Simulation summary

ZrRhAg2 in I4/mmm
functional: SevenNet-l3i5 (machine-learned potential)
ΔH$_{f}$: -0.21 eV per atom